Computed values

Co3Ni2Pt, (001) film, approx. thickness 10 Å, Ru instead of the outermost Co by PBEsol -> work function 5.00 eV
Ga2LaY (P4/mmm, tetragonal), (110) surface, film thickness 10.2 Å by r2SCAN+SOC -> work function 3.06 eV